According to DFT (PBEsol), hexagonal CuAuRb$_{6}$O$_{2}$ [P-6m2, No. 187] (+3.6% biaxial strain in the (0001) plane) has a theoretical band gap E$_{g}$ of 0.95 eV. According to GFN1-xTB (tight binding), trigonal ordered Sn$_{0.75}$Si$_{0.25}$ [P3m1, No. 156] (-3% biaxial strain in the (0001) plane) has a strain energy of 13.35 meV/atom and a mean in-plane stress σ$_{∥}$ (positive = tensile) of -2.605 GPa. At the DFT (PBE) level, monoclinic Sn$_{2}$HgAu$_{9}$ [C2, No. 5] (+1% biaxial strain in the (001) plane) shows a theoretical band gap E$_{g}$ of 0.00 eV. At the DFT-LDA level, cubic BiPb$_{2}$ScO$_{6}$ [Fm-3m, No. 225] shows a theoretical E$_{g}$ (direct) of 2.088 eV. At the PET-OMat-S+D3(BJ) (machine-learned potential) level, orthorhombic AuSi$_{2}$N$_{3}$ [Cmc2$_{1}$, No. 36] shows an average volume per atom of 11.1 Å3/atom. According to PET-OMat-S (machine-learned potential), CsNaCd8Bi6 [Pmmm] (-0.75% biaxial strain in the (001) plane) has a strain energy of 0.229 meV/atom and a mean in-plane stress σ$_{∥}$ (positive = tensile) of -0.158 GPa. According to LAK, tetragonal Sc$_{2}$BiLaO$_{6}$ [P4/mmm, No. 123] (remark: doubtful: it includes the strain energy of another functional's geometry) has an E$_{f}$ of -3.00 eV/atom. According to r2SCAN meta-GGA, MoRu2Ir2Al4 [P3m1] has a DOS near E$_{F}$ (about ±0.2 eV) of 0.690 states/eV per atom.